{"formula": "NaTa3N5(100) surface", "sg": "#63", "xc": "r²SCAN", "surface energy per unit area [J/m²]": 1.20}